Computed values

crystal & symmetry & system & functional & result & lab value \\
\hline
Tm$_{2}$O$_{3}$ (thulium(III) oxide) & Ia-3, #206 & - & HSE06 & density 9.14 g/cm³; energy above competing phases -658 meV/atom & density = 8.9 g/cm³ \\
Rb$_{2}$PdPt & P2$_{1}$/m, #11 & - & r2SCAN & density 5.83 g/cm³; cohesive energy 2.78 eV/atom; states at Fermi level 0.245 per eV per atom & - \\
Bi3HfTiTa11O36 & P1 & - & r²SCANh & density 8.79 g/cm³; energy above competing phases 34 meV/atom & - \\
DyPaO$_{4}$ & P4$_{2}$/mmc, #131 & - & r2SCAN & density 9.88 g/cm³; energy above competing phases -167 meV/atom & - \\
NaY$_{6}$Zr$_{2}$N$_{9}$ & R3m, #160 & - & r2SCAN & density 5.62 g/cm³; cohesive energy 6.26 eV/atom & - \\
Li$_{2}$TlZn$_{4}$AlS$_{8}$ & P-42m, #111 & - & r²SCAN+rVV10 & density 3.91 g/cm³; energy above competing phases 9 meV/atom; cohesive energy 3.58 eV/atom & - \\
Ti$_{5}$O$_{7}$ & C2/m, #12 & - & r2SCAN & density 4.79 g/cm³; energy above competing phases 27 meV/atom; cohesive energy 6.69 eV/atom; states at Fermi level 0.43 per eV per atom & - \\
Ta$_{2}$NbTe$_{2}$ & I4/mmm, #139 & - & r²SCAN+rVV10 & density 10.50 g/cm³; energy above competing phases 47 meV/atom; cohesive energy 6.01 eV/atom; states at Fermi level 0.49 per eV per atom & - \\
PdTiF$_{6}$ & R-3, #148 & - & r2SCAN & density 4.12 g/cm³; energy above competing phases -34 meV/atom; cohesive energy 4.58 eV/atom & - \\
Mg$_{5}$Zr$_{2}$Rh$_{3}$ & P4/mmm, #123 & - & r2SCAN & density 5.33 g/cm³; energy above competing phases 27 meV/atom; cohesive energy 4.11 eV/atom; states at Fermi level 0.49 per eV per atom & - \\
ZnBe$_{3}$O$_{4}$ & I-42m, #121 & - & r2SCAN & density 4.08 g/cm³; energy above competing phases 82 meV/atom; cohesive energy 5.57 eV/atom & - \\
AgCu$_{2}$NbSe$_{4}$ & P-42m, #111 & - & r2SCAN & density 5.39 g/cm³; energy above competing phases -9 meV/atom; cohesive energy 3.98 eV/atom & - \\
Cu$_{2}$HgO$_{4}$ & I4$_{1}$/a, #88 & - & r²SCAN+U+rVV10 & density 8.50 g/cm³ & - \\
LiV26N27 & P-6m2 & - & r2SCAN & density 6.19 g/cm³; energy above competing phases 32 meV/atom; cohesive energy 5.96 eV/atom; states at Fermi level 0.09 per eV per atom & - \\
PrCoB4 & I4/mmm & - & r2SCAN & density 6.32 g/cm³; energy above competing phases 31 meV/atom; states at Fermi level 0.16 per eV per atom & - \\
In$_{5}$Se & C2/m, #12 & - & r2SCAN & density 6.54 g/cm³; cohesive energy 2.59 eV/atom; states at Fermi level 0.35 per eV per atom & - \\
Cr$_{18}$Si$_{5}$O$_{33}$(CH$_{3}$)$_{5}$(BO$_{3}$) & P3, #143 & - & r²SCAN+U+rVV10 & density 3.43 g/cm³; energy above competing phases 43 meV/atom & - \\
K7Sc15S18 & R-3 & - & r²SCAN+rVV10 & density 2.49 g/cm³; cohesive energy 4.98 eV/atom; states at Fermi level 0.466 per eV per atom & - \\
Cs9K3Mn2W4O24 & P-3m1 & - & r²SCAN+U & density 4.69 g/cm³; energy above competing phases -1 meV/atom & - \\
La$_{5}$Os$_{2}$Si$_{2}$Sb$_{2}$O$_{3}$Br & Amm2, #38 & - & r²SCAN+rVV10 & density 7.55 g/cm³; energy above competing phases 30 meV/atom; cohesive energy 6.33 eV/atom; states at Fermi level 0.29 per eV per atom & - \\
Pd5Be4P & Cmmm & - & r2SCAN & density 8.08 g/cm³; energy above competing phases 81 meV/atom; cohesive energy 4.39 eV/atom; states at Fermi level 0.29 per eV per atom & - \\
AgCoP$_{2}$S$_{6}$ & C2, #5 & - & r²SCAN+rVV10 & density 3.64 g/cm³; energy above competing phases 35 meV/atom; cohesive energy 3.67 eV/atom & - \\
Na$_{2}$Pd$_{5}$GeI$_{2}$Br$_{2}$ & I4/mmm, #139 & NM calculation & r²SCAN+rVV10 & density 6.41 g/cm³; cohesive energy 3.59 eV/atom; states at Fermi level 0.459 per eV per atom & - \\
Li$_{2}$S (lithium sulphide) & P4$_{2}$/mnm, #136 & - & r2SCAN & density 1.40 g/cm³; energy above competing phases 113 meV/atom; cohesive energy 3.43 eV/atom & Li2S (Fm-3m): density = 1.66 g/cm³ (given as specific gravity), cohesive energy = 3.59 eV per atom (heats of formation) \\